DFT results

1. SiZrCN (R3m, no. 160), on the lattice of AlZrCN: PBEsol in-plane ρλ product 12.85 10⁻¹⁶ Ω m², c-axis resistivity–mean free path product 9.836 10⁻¹⁶ Ω m²
2. TiCoAl (I4mm, no. 107): r2SCAN in-plane ρλ product 12.40 10⁻¹⁶ Ω m², c-axis resistivity–mean free path product 14.45 10⁻¹⁶ Ω m²
3. Ni$_{3}$In$_{2}$Sb (P6/mmm, no. 191): PBEsol in-plane ρλ product 12.62 10⁻¹⁶ Ω m², c-axis resistivity–mean free path product 7.591 10⁻¹⁶ Ω m², ν$_{VRH}$ 0.328, longitudinal sound speed in the polycrystalline material 4.638 km s⁻¹, speed of sound (shear waves, polycrystal) 2.349 km s⁻¹, θ$_{D}$^el 306.3 K
4. BaCu$_{3}$B$_{2}$ (P6/mmm, no. 191): PBEsol in-plane ρλ product 14.28 10⁻¹⁶ Ω m², c-axis resistivity–mean free path product 11.49 10⁻¹⁶ Ω m², ν$_{VRH}$ 0.268, longitudinal sound speed in the polycrystalline material 5.522 km s⁻¹, speed of sound (shear waves, polycrystal) 3.107 km s⁻¹, θ$_{D}$^el 437.3 K
5. V$_{2}$In (I4/mmm, no. 139), +3% uniaxial strain along [001], other dimensions held: PBEsol in-plane ρλ product 9.068 10⁻¹⁶ Ω m², total energy per atom referenced to zero strain 8.913 meV atom⁻¹, uniaxial tensile stress (negative in compression) 5.822 GPa
6. NiSnTe2 (R-3m): r2SCAN in-plane ρλ product 9.790 10⁻¹⁶ Ω m², c-axis resistivity–mean free path product 8.154 10⁻¹⁶ Ω m²
7. YPt$_{3}$B (P4mm, no. 99): PBEsol in-plane ρλ product 24.52 10⁻¹⁶ Ω m², c-axis resistivity–mean free path product 19.14 10⁻¹⁶ Ω m², ν$_{VRH}$ 0.359, longitudinal sound speed in the polycrystalline material 4.428 km s⁻¹, speed of sound (shear waves, polycrystal) 2.078 km s⁻¹, θ$_{D}$^el 279.3 K
8. ZnMg3 (P-6m2): BEEF-vdW in-plane ρλ product 10.40 10⁻¹⁶ Ω m², c-axis resistivity–mean free path product 9.273 10⁻¹⁶ Ω m²
9. PtNiAl$_{2}$ (I$\bar{4}$m2, no. 119): optB86b-vdW in-plane ρλ product 11.62 10⁻¹⁶ Ω m², c-axis resistivity–mean free path product 21.32 10⁻¹⁶ Ω m², ΔE (vs. Fm$\bar{3}$m phase) 45.29 meV atom⁻¹
10. Ti2PtPd (P4/mmm): r2SCAN in-plane ρλ product 7.062 10⁻¹⁶ Ω m², c-axis resistivity–mean free path product 6.153 10⁻¹⁶ Ω m²
11. LiCuH (P4/mmm), on the lattice of LiPdH: r2SCAN in-plane ρλ product 8.820 10⁻¹⁶ Ω m², c-axis resistivity–mean free path product 11.35 10⁻¹⁶ Ω m²
12. TaW$_{3}$ (P4/mmm, no. 123): PBEsol in-plane ρλ product 8.981 10⁻¹⁶ Ω m², c-axis resistivity–mean free path product 8.871 10⁻¹⁶ Ω m²